Calculations on the aqueous cleavage of the Si-O bond of SiF2-O in the ring SiF2O(SiH2O)2 (a cluster model of strained SiO2) by H3PO4 (3 further explicit waters, etchant at 1 mol/L, associative path) with PBE0-D3(BJ)/SMD//B3LYP-D4 (remark: this method missed its lab check) yield a Gibbs free energy of the reactant complex relative to the separated reactants at 25 °C of 27.4 kJ/mol, a free-energy difference at 25 °C (first intermediate, an adduct, minus separated reactants) of 35.3 kJ/mol, a free energy of the hydrogen-transfer transition state TS2 with respect to the isolated reactants at 25 °C of 40.7 kJ/mol, a Gibbs free energy of the second intermediate (adduct) relative to the separated reactants at 25 °C of 42.9 kJ/mol, a free energy at 25 °C of the third activated complex (cleavage of the Si-O bond) with the separated reactants taken as zero of 46.9 kJ/mol and a ΔG(separated reactants → product complex) at 25 °C of 4.3 kJ/mol. With r2SCAN, we obtain for Y at the Si position in β-silicon nitride a dNN(Y–N) at q = 0 of 2.18 Å, an off-center distance of the Y dopant, charge state 0 of 2.12 Å, a dNN(Y–N) at q = -1 of 2.10 Å and an off-center distance of the Y dopant, charge state -1 of 0.19 Å. With ωB97X-D3(BJ), we obtain for gaseous GaH2I⁻ (doublet, anion of: dihydridoiodogallium) a center–ligand internuclear distance R(Ga–H) of 1.609 Å, an internuclear separation R(Ga–I) of 2.663 Å, a hydrogen–gallium–hydrogen angle of 115 ° and a H–Ga–I angle of 105 °. With r2SCAN on r2SCAN+rVV10 geometries, we obtain for a Si atom (in a molecule with no bond to the surface; bonded to 2 N and 2 C) of intact adsorbed SiMe2(NMe2)2 on (101) face of alpha-cristobalite SiO₂ carrying 4.9 hydroxyls per square nanometre as single silanols (coverage = 0.61/nm2) a Bader charge on Si in the ground state of 2.93 e, a Bader charge on Si in the core-hole state, including the charge of the hole of 2.43 e and an adsorbate's uptake of Bader electrons in response to core ionisation (overstates the charge transfer) of 0.06. Calculations on the aqueous cleavage of the Sn-O bond of Sn(OH)3-OSi(OH)3 (a cluster model of a silicate of Sn) by H2O2 (keeping its O-O bond) (3 further explicit waters, etchant at 1 mol/L, a path on which the metal first binds the new group) with r2SCAN-D4/SMD//B3LYP-D4 (remark: this method missed its lab check; the metal has fewer neighbors than in many solids, so may react far more easily than its film; the metal may hold too few waters; ωB97M-V's barriers on metals are below measured ones; forms with a further bridge, which can be much lower, were left out) yield a largest free energy barrier at 25 °C measured from the reactants or any preceding minimum of 46.9 kJ/mol and a base-10 logarithm of the per-bond Eyring rate in s⁻¹ at 25 °C and an etchant concentration of 1 mol L⁻¹ of 4.6. With optB88-vdW//rev-vdW-DF2, we obtain for atomic F adsorbed on Al-terminated θ-CuAl2(001) (remark: the same calculation in rev-vdW-DF2 missed its lab check on binding energies) a G_ads (harmonic), 10 Pa, 200 °C of -4.68 eV, a G_ads (harmonic), 10 Pa, 300 °C of -4.48 eV and a G_ads (harmonic), 10 Pa, 400 °C of -4.28 eV. With LAK on r2SCAN geometries, we obtain for an O atom (bonded to 2 In, 1 Ga and 1 Zn; 2.84 Å from the defect) at interstitial H (charge +1; as a hydroxyl; nearest metals Zn at 2.2 Å, Ga at 2.5 Å, In at 2.7 Å, In at 2.7 Å and In at 2.7 Å) in amorphous oxide with a metal composition of In:Ga:Zn = 5:1:3 (remark: such values missed their lab check; a learned potential made the glass; the structure isn't a minimum in HSE06) a ¹⁷O quadrupolar coupling constant C_Q of 2.58 MHz. Calculations on single Y atom on freestanding GaS monolayer with one S vacancy in the top S layer with r2SCAN+rVV10 (remark: not checked against measurements; a trap on the path costs more to leave; from below, a trap on the path costs more to leave; the highest hop lies on one face, not in the crossing; leaving the opening costs more) yield a through-layer migration barrier for an atom landing on the upper face, relative to its landing site of 1.35 eV and a ΔE‡ for upward passage through the sheet, relative to the landing site on the lower face of 0.40 eV.